DFT results

Task: estimate the DFT-PBEsol result for ScGaAl2N4 [P-42m, #111] ((001) biaxial strain, ε = +2.4%).
Answer: average volume per atom 11.8 A^3/atom

Task: estimate the PET-OMat-S (machine-learned potential) result for HfTa2C3 [P-3m1].
Answer: lowest Γ-point phonon frequency excluding acoustic modes (imaginary reported as negative) 101.9 cm^-1

Q: What does DFT-PBEsol give for AgBaAs [P-6m2, #187] (remark: without LO-TO splitting)?
A: The maximum zone-center phonon frequency (no LO-TO splitting) is 173 cm^-1.

Task: estimate the DFT-r2SCAN result for Mo2AsP [P-6m2, #187].
Answer: K_0 212 GPa